Calculated properties

We ran HSE06 on the Na2SrMg(PO4)2 (001) surface in C2/c (outermost layer half a layer of Sr, subsurface O, from the bulk band edges) and found that its electron affinity χ is -0.35 eV. When a substitutional Sb impurity at the Se site (Sb_Se) in RbAgSe4 in P212121 (Wyck. 4a, frac. coords. 0.14 0.36 0.82) is calculated with r2SCAN+rVV10 with HSE06 band edges, the unpaired electron count at charge +1 is 0.00, the unpaired electron count at charge 0 is 1 and the unpaired electron count at charge -1 is 0.00. When Se on Zn's site in Zn3Te2Se in Cc (site 4a at 0.03 0.42 0.02) is calculated with r2SCAN+rVV10 with HSE06 band edges (remark: further charges may be stable), the unpaired electron count at charge +2 is 0.00, the unpaired electron count at charge +1 is 1, the unpaired electron count at charge 0 is 0.00 and the unpaired electron count at charge -2 is 0.00. When migration of the Sn interstitial in hafnium dioxide (monoclinic, +4 charge state) is calculated with r2SCAN (remark: this method missed its lab check), the barrier height for (-1 0 2) in-plane migration is 2.44 eV. We ran r2SCAN on the Y6Co2Zn (011) surface in Immm (outermost layer Zn, subsurface Y and, on the other side, outermost layer Y, subsurface Co) and found that its average surface formation energy is 1.11 J m-2 and its mean direction-averaged surface stress (tensile positive) is 0.9 N/m. When a Hf self-interstitial (Hf_i) in Hf7ZrO16 in P-1 is calculated with HSE06 (remark: further charges may be stable), the (4+/3+) CTL above the VBM is 3.31 eV, the (4+/3+) CTL below the CBM is 2.27 eV, the (3+/2+) CTL above the VBM is 3.93 eV, the (3+/2+) CTL below the CBM is 1.66 eV, the (2+/1+) CTL above the VBM is 4.31 eV and the (2+/1+) CTL below the CBM is 1.27 eV. When a substitutional W impurity at the Ta site (W_Ta) in TaI2Cl3 in P-1 (Δμ from equilibrium with the host's decomposition products) is calculated with r2SCAN+rVV10 with HSE06 band edges, the formation energy at the VBM for charge state +1 is 0.74 eV, the formation energy at the VBM for charge state 0 is 1.50 eV and the formation energy at the VBM for charge state -1 is 3.54 eV. We ran r2SCAN+U+rVV10 on TiBr2 in P-3m1 and found that its computed band gap is 2.11 eV.